Compound & Space group & experiment & Functional & Remark & Formation energy from the elements [eV atom⁻¹] \\
\hline
Na$_{4}$RuO$_{4}$ & I4/m & - & SevenNet-0 (machine-learned potential) & - & -1.26 \\
OsRu$_{3}$B$_{8}$ & Amm2 & - & SevenNet-l3i5 (machine-learned potential) & - & -0.28 \\
Ga6SbPSe4 & C2/m & - & rSCAN & doubtful: it includes the strain energy of another functional's geometry & -0.31 \\
Ga6BSi2 & P-62m & - & PBE & - & 0.34 \\
GeSi$_{2}$C$_{3}$ & P6$_{3}$mc & - & PET-OMat-S (machine-learned potential) & - & -0.03 \\
RuIr$_{2}$NbO$_{8}$ & Cmmm & - & PBE & - & -1.32 \\
SiSn & R-3m & - & vdW-DF-cx & - & 0.23 \\
hexagonal Ti$_{5}$Si$_{3}$ & - & formation enthalpy -579 kJ/mol, or -0.75 eV/atom (hexagonal) & PBE & - & -0.77 \\
RuNi$_{2}$Al & Fm$\bar{3}$m & - & PBEsol & - & -0.13 \\
In$_{3}$P$_{2}$As & Imm2 & - & PBEsol+D3 & - & -0.20 \\
SrCr3Bi4O12 & Im-3 & - & PBE+U & - & -1.80 \\
LiBiO$_{3}$ & R$\bar{3}$c & - & WC & doubtful: it includes the strain energy of another functional's geometry & -1.24 \\
PbO & P4$_{2}$/mmc & PbO (β (yellow)): formation enthalpy -51.94 kcal/mol (298 K) & PBEsol & doubtful & -0.76 \\
cubic double perovskite Sr$_{2}$MnMoO$_{6}$ & - & - & LAK & doubtful: it includes the strain energy of another functional's geometry & -2.74 \\
MgPd$_{2}$Sn$_{2}$ & P4/nmm & - & SevenNet-0 (machine-learned potential) & - & -0.38 \\
MoCrS$_{4}$ & P$\bar{6}$m2 & - & rVV10 & - & -0.85 \\